Computed values

Crystal, Space group, Case, Functional, Remark, Result
Au1 Cs1 S1 Se1, No. 10, "superlattice, 4/4 stacking", MS1, -, conduction-band effective mass 0.60 m_e
Ca1 Pd2 Si1 Sn1, No. 107, -, rMS-RPBEl, -, "near-Fermi-level density of states (DOS, window half-width ≈ 0.4 eV) 0.490 states/eV per atom"
Ta3Nb3GaPt, R3, 1 + 1 superlattice, vdW-DF-cx, -, computed band gap 0.00 eV
Fe1 Li1 Sn1 Ta1, No. 216, -, PBEsol+DMFT, -, highest long-lived on-site d-electron moment in the paramagnetic (PM) phase 0.083 Bohr magnetons; largest unscreened (instantaneous) d-shell local moment 1.707 Bohr magnetons
ZrTa2NiSi4, Pm, -, r²SCAN, -, computed band gap 0.00 eV
Al1 Co2 Y1 Zr1, No. 44, -, HSE, doubtful: it includes the strain energy of another functional's geometry, formation energy per atom -0.14 eV per atom
Co1 In1 Ni1 Pd1 Sb1, No. 25, "superlattice, 1/1 stacking", r²SCAN, -, "near-Fermi-level density of states (DOS, window half-width ≈ 0.4 eV) 0.694 states/eV per atom; DOS spin polarization near E_F -22.01 %; largest on-site spin moment 0.937 Bohr magnetons"
Ga1 Nb1 Zr1, No. 129, -, SG4, -, "near-Fermi-level density of states (DOS, window half-width ≈ 0.4 eV) 0.804 states/eV per atom"